Within PET-MAD-S 1.6 (machine-learned potential), Na2K2CsH5 (#12) is found to have a Hill-averaged shear modulus G_H of 8.33 GPa, a Young's modulus (Voigt–Reuss–Hill average) of 20.16 GPa, a largest normal-mode wavenumber at the simulation cell's Brillouin-zone center of 805.4 1/cm, a mixing energy relative to CsK4H5 and CsNa4H5 in the C2/m structure of 23.40 meV atom⁻¹, a VRH Poisson's ratio of 0.210 and a longitudinal acoustic velocity (polycrystalline average) of 3.351 km s⁻¹.

Within PET-OMat-S (machine-learned potential), Al4CuNi5 (#123) is found to have a C44 of 116.6 GPa and a VRH Poisson's ratio of 0.343.